First-principles data

- second intermediate in the aqueous cleavage of the Si-O bond of Si(OH)3-OHf(OH)3 (a cluster model of a silicate of Hf) by F⁻, 3 further explicit waters, etchant at 1 mol/L, associative path; at this point: adduct: ωB97M-V/SMD//B3LYP-D4 bond order (Wiberg) of the Si–O linkage to the departing fragment 0.46, partial charge on the central Si from IAO population analysis 1.91 e, IAO charge q(O) of the leaving atom -0.83 e, Si-F WBO (newly formed bond) 0.49
- the intermediate in the aqueous cleavage of the Si-O bond of Si(CH2Cl)(CH3)2-OSiH3 (a cluster model of a silylated oxide or low-k film) by F⁻, 3 further explicit waters, etchant at 1 mol/L, associative path; at this point: adduct: ωB97M-V/SMD//B3LYP-D4 bond order (Wiberg) of the Si–O linkage to the departing fragment 0.51, partial charge on the central Si from IAO population analysis 1.54 e, IAO charge q(O) of the leaving atom -1.02 e, Si-F WBO (newly formed bond) 0.32
- first transition state in the aqueous cleavage of the Si-O bond of Si(CH3)2-O in the ring Si(CH3)2O(SiH2O)3 (a cluster model of a low-k organosilicate) by acid hydrolysis with H3O⁺, 3 further explicit waters, etchant at 1 mol/L, associative path; at this point: Si-O forms and 2 H transfers: ωB97M-V/SMD//B3LYP-D4 bond order (Wiberg) of the Si–O linkage to the departing fragment 0.43, partial charge on the central Si from IAO population analysis 1.64 e, IAO charge q(O) of the leaving atom -0.87 e, WBI(Si–O, forming) 0.26
- aqueous Si–O cleavage intermediate of Si(OSiH3)(OH)2-OSiH3 (cluster model for SiO2) with OH⁻ as the attacking species, 4 further explicit waters, etchant at 1 mol/L, associative path; at this point: adduct: ωB97M-V/SMD//B3LYP-D4 bond order (Wiberg) of the Si–O linkage to the departing fragment 0.51, partial charge on the central Si from IAO population analysis 1.85 e, IAO charge q(O) of the leaving atom -1.02 e